GaSiSe (No. 166) | r2SCAN+rVV10 | mean electron effective mass 0.21 electron masses
Sr3Ce2ThP6 (No. 12) | r2SCAN+rVV10 | mean electron effective mass 45.00 electron masses